Simulation summary

formula; system; functional; remark; log10 of the rate constant of crossing the barrier in s⁻¹ (from the adsorbed state, 800 °C); log10 of the rate constant of crossing the barrier in s⁻¹ (from the adsorbed state, 1000 °C)
clean silicon (001) 2×1 surface under an equibiaxial in-plane strain of +1.5%; reaction GeH4(g) → GeH3* + H* (dissociative adsorption) at the two atoms of one dimer (bare Si and bare Si), surface cell area 2.44 nm²; transition-state theory on rev-vdW-DF2//r²SCAN+rVV10; r2SCAN+rVV10 missed its lab check on barriers; 10.8; 11.0